According to optB88-vdW//r2SCAN+rVV10, an inhibitor layer of trimethoxy(propyl)silane (bound by Si(nPr)(OMe)3 + H* → SiC5H13O2* + CH4O) on Cu2O(100) with 5.6 bridging OH per nm² (a model of copper's native oxide) (1.43 nm² cell) (remark: r2SCAN+rVV10 missed its lab check on layers' densities and losses; this layer may not form) has a stepwise reaction energy per added molecule for a coverage increase from 0 to 0.7 molecules/nm² of -0.93 eV, a stepwise reaction energy per added molecule for a coverage increase from 0.7 to 1.4 molecules/nm² of -1.13 eV, a stepwise reaction energy per added molecule for a coverage increase from 1.4 to 2.1 molecules/nm² of -0.68 eV and a stepwise reaction energy per added molecule for a coverage increase from 2.1 to 2.8 molecules/nm² of -0.09 eV.
At the optB88-vdW on rev-vdW-DF2 geometries level, an ordered monolayer of the thiol C8H18S (R-SH → RS* + ½ H2, R = octyl) on bare Cu(111) (remark: not checked against measurements; without the metal adatoms that real thiolates bind; a small difference, which magnifies errors) shows an energy change per molecule added on taking the packing density from 3.64 to 4.55 per nm² (negative if energy is released) of -1.9 eV and an energy change per molecule added on taking the packing density from 4.55 to 5.21 per nm² (negative if energy is released) of -1.8 eV.
According to rev-vdW-DF2, an ordered monolayer of the alcohol C8H18O (R-OH → RO* + ½ H2, R = octyl) on clean Co(0001) (remark: not checked against measurements; a small difference, which magnifies errors) has an energy change per molecule added on taking the packing density from 3.81 to 4.76 per nm² (negative if energy is released) of -1.0 eV and an energy change per molecule added on taking the packing density from 4.76 to 5.44 per nm² (negative if energy is released) of -0.3 eV.
According to rev-vdW-DF2, an ordered monolayer of the silanetriol C11H26O4Si (O-H* + R-Si(OH)3 → O-Si(OH)2R* + H2O, R = 11-hydroxyundecyl) on α-cristobalite SiO2(101) slab with a single-silanol surface coverage of 4.9 per nm² (remark: not checked against measurements; the silanes aren't cross-linked; a small difference, which magnifies errors) has an energy change per molecule added on taking the packing density from 2.45 to 4.90 per nm² (negative if energy is released) of -1.7 eV.
At the optB88-vdW//r2SCAN+rVV10 level, an inhibitor layer of (dimethylamino)trimethylsilane (bound by SiMe3(NMe2) → SiC5H14N* + ½ H2) on clean (100) surface of TiN (simulation cell cross-section 1.78 nm²) (remark: r2SCAN+rVV10 missed its lab check on layers' densities and losses; its electronic state is in doubt; this layer may not form) shows a stepwise reaction energy per added molecule for a coverage increase from 0 to 0.6 molecules/nm² of -0.88 eV, a stepwise reaction energy per added molecule for a coverage increase from 0.6 to 1.1 molecules/nm² of -1.06 eV, a stepwise reaction energy per added molecule for a coverage increase from 1.1 to 1.7 molecules/nm² of -0.95 eV, a stepwise reaction energy per added molecule for a coverage increase from 1.7 to 2.2 molecules/nm² of -0.84 eV and a stepwise reaction energy per added molecule for a coverage increase from 2.2 to 2.8 molecules/nm² of 1.34 eV.
At the ωB97M-V//r2SCAN+rVV10 level, an inhibitor layer of 1,3-diisopropylimidazol-2-ylidene (bound by IiPr → IiPr*) on non-crystalline Al2O3 with 7.2 surface OH groups per square nanometer (simulation cell cross-section 1.11 nm²) (remark: r2SCAN+rVV10 missed its lab check on layers' densities and losses; one more molecule would fit; one patch of a glass that a learned potential made; the slab has a lower form) shows a stepwise reaction energy per added molecule for a coverage increase from 0 to 0.9 molecules/nm² of -2.10 eV and a stepwise reaction energy per added molecule for a coverage increase from 0.9 to 1.8 molecules/nm² of -0.77 eV.
According to rev-vdW-DF2, an ordered monolayer of the sulfonic acid C8H18O3S (R-SO3H → RSO3* + H*, R = octyl, H* on a surface anion) on pristine anatase TiO2(101) (remark: not checked against measurements; a small difference, which magnifies errors) has an energy change per molecule added on taking the packing density from 2.58 to 3.45 per nm² (negative if energy is released) of -2.2 eV and an energy change per molecule added on taking the packing density from 3.45 to 5.17 per nm² (negative if energy is released) of -1.4 eV.
At the ωB97M-V//r2SCAN+rVV10 level, an inhibitor layer of (dimethylamino)trimethylsilane (bound by SiMe3(NMe2) + F* → C2H6N* + SiC3H9F) on a-HfO2 (F coverage: 6.7 nm⁻²) (simulation cell cross-section 1.19 nm²) (remark: r2SCAN+rVV10 missed its lab check on layers' densities and losses; another form might fill its gaps; one patch of a glass that a learned potential made; the slab has a lower form; this layer may not form) shows a stepwise reaction energy per added molecule for a coverage increase from 1.7 to 2.5 molecules/nm² of -0.08 eV and a stepwise reaction energy per added molecule for a coverage increase from 2.5 to 3.3 molecules/nm² of 0.44 eV.
According to BEEF-vdW on rev-vdW-DF2 geometries, an ordered monolayer of the thiol C12H26S (R-SH → RS* + ½ H2, R = dodecyl) on clean Mo(110) (remark: not checked against measurements; a small difference, which magnifies errors) has an energy change per molecule added on taking the packing density from 3.58 to 4.09 per nm² (negative if energy is released) of -2.2 eV and an energy change per molecule added on taking the packing density from 4.09 to 4.77 per nm² (negative if energy is released) of -2.7 eV.
At the BEEF-vdW on rev-vdW-DF2 geometries level, an ordered monolayer of the phosphonic acid C4H11O3P (R-PO(OH)2 → RPO3* + H2, R = butyl) on bare W(110) (remark: not checked against measurements; a small difference, which magnifies errors) shows an energy change per molecule added on taking the packing density from 3.54 to 4.04 per nm² (negative if energy is released) of -3.5 eV and an energy change per molecule added on taking the packing density from 4.04 to 4.72 per nm² (negative if energy is released) of -2.8 eV.
According to r2SCAN+rVV10 on rev-vdW-DF2 geometries, an ordered monolayer of the silanetriol C12H12O3Si (O-H* + R-Si(OH)3 → O-Si(OH)2R* + H2O, R = biphenyl-4-yl) on β-Si3N4(0001) with 6.0 OH and 6.0 NH per nm² (remark: not checked against measurements; the silanes aren't cross-linked; a small difference, which magnifies errors) has an energy change per molecule added on taking the packing density from 2.00 to 4.00 per nm² (negative if energy is released) of -0.7 eV.
At the rev-vdW-DF2//r2SCAN+rVV10 level, an inhibitor layer of benzenethiol (bound by PhSH → C6H5* + S* + ½ H2) on clean Ru(0001) (simulation cell cross-section 1.57 nm²) (remark: r2SCAN+rVV10 missed its lab check on layers' densities and losses; the first product reacted further; this form may be reached only by further steps) shows a stepwise reaction energy per added molecule for a coverage increase from 0 to 0.6 molecules/nm² of -4.74 eV, a stepwise reaction energy per added molecule for a coverage increase from 0.6 to 1.3 molecules/nm² of -4.33 eV, a stepwise reaction energy per added molecule for a coverage increase from 1.3 to 1.9 molecules/nm² of -4.14 eV and a stepwise reaction energy per added molecule for a coverage increase from 1.9 to 2.5 molecules/nm² of -2.00 eV.
At the r2SCAN+rVV10 level, an inhibitor layer of butylphosphonic acid (bound by BuPO3H2 + OH* → PC4H10O3* + H2O) on hydroxylated m-ZrO2(-111) with 4.5 × 10¹⁴ bridging OH/cm² (simulation cell cross-section 1.33 nm²) (remark: this method missed its lab check on layers' densities and losses) shows a stepwise reaction energy per added molecule for a coverage increase from 0 to 0.8 molecules/nm² of -1.85 eV, a stepwise reaction energy per added molecule for a coverage increase from 0.8 to 1.5 molecules/nm² of -2.26 eV, a stepwise reaction energy per added molecule for a coverage increase from 1.5 to 2.3 molecules/nm² of -2.48 eV, a stepwise reaction energy per added molecule for a coverage increase from 2.3 to 3 molecules/nm² of -1.22 eV, a stepwise reaction energy per added molecule for a coverage increase from 3 to 3.8 molecules/nm² of -1.28 eV and a stepwise reaction energy per added molecule for a coverage increase from 3.8 to 4.5 molecules/nm² of -1.44 eV.
At the rev-vdW-DF2//r2SCAN+rVV10 level, an inhibitor layer of acetic acid (bound by AcOH + OH* → C2H3O2* + H2O) on amorphous MoO3 with an OH density of 4.1 nm⁻², as a model of native Mo oxide (simulation cell cross-section 1.46 nm²) (remark: r2SCAN+rVV10 missed its lab check on layers' densities and losses; one patch of a glass that a learned potential made) shows a stepwise reaction energy per added molecule for a coverage increase from 0 to 0.7 molecules/nm² of -0.09 eV, a stepwise reaction energy per added molecule for a coverage increase from 0.7 to 1.4 molecules/nm² of -0.13 eV, a stepwise reaction energy per added molecule for a coverage increase from 1.4 to 2 molecules/nm² of 0.50 eV, a stepwise reaction energy per added molecule for a coverage increase from 2 to 2.7 molecules/nm² of 0.44 eV and a stepwise reaction energy per added molecule for a coverage increase from 2.7 to 3.4 molecules/nm² of -0.14 eV.
At the rev-vdW-DF2 level, an ordered monolayer of the thiol C4H10S (R-SH → RS* + H*, R = butyl, H* on a surface anion) on bare rutile SnO2(110) (remark: not checked against measurements; sensitive to the slab's thickness; a small difference, which magnifies errors; at one density or more, the slab's gap closes, so charge may pass between its sides) shows an energy change per molecule added on taking the packing density from 3.11 to 4.66 per nm² (negative if energy is released) of -0.6 eV.
At the rev-vdW-DF2 level, an ordered monolayer of the carboxylic acid C9H18O2 (R-COOH → RCOO* + ½ H2, R = octyl) on bare Ta(110) (remark: not checked against measurements; a small difference, which magnifies errors; at one density or more, a carboxylate has bent over, and binds through its carbon too) shows an energy change per molecule added on taking the packing density from 3.72 to 4.35 per nm² (negative if energy is released) of -3.1 eV and an energy change per molecule added on taking the packing density from 4.35 to 5.21 per nm² (negative if energy is released) of -1.2 eV.
According to BEEF-vdW on rev-vdW-DF2 geometries, an ordered monolayer of the alkene C4H8 (Si-H* + R-CH=CH2 → Si-CH2CH2R*, R = ethyl) on Si(111), with one H on each top Si atom (remark: not checked against measurements; a small difference, which magnifies errors) has an energy change per molecule added on taking the packing density from 3.13 to 3.91 per nm² (negative if energy is released) of -1.2 eV and an energy change per molecule added on taking the packing density from 3.91 to 5.21 per nm² (negative if energy is released) of 0.2 eV.
At the ωB97M-V//r2SCAN+rVV10 level, an inhibitor layer of butanethiol (bound by BuSH + OH* → C4H9S* + H2O) on a-WO3 surface (4.1 OH nm⁻²) representing the native oxide of tungsten (simulation cell cross-section 1.46 nm²) (remark: r2SCAN+rVV10 missed its lab check on layers' densities and losses; one patch of a glass that a learned potential made; the full layer is unfavourable at 200 °C and 100 Pa; this layer may not form) shows a stepwise reaction energy per added molecule for a coverage increase from 3.4 to 4.1 molecules/nm² of 0.21 eV.